First-principles data

Calculations on the Si primary knock-on atom (PKA) in elemental silicon (Fd-3m, cubic) (bonded to 4 Si, 144-atom cell at 0 K, kicked along [1 -0.62 0.12], 43° from pointing at a bonded neighbour, on a line that passes 1.0 Å from the Si atom 3.7 Å ahead) with r²SCAN molecular dynamics (remark: not checked against measurements; may be too low, as the damage wasn't relaxed) yield an Ed (any lasting lattice damage) of 16.4 eV and a threshold displacement energy for Frenkel pair formation (not necessarily involving the struck atom) of 16.4 eV.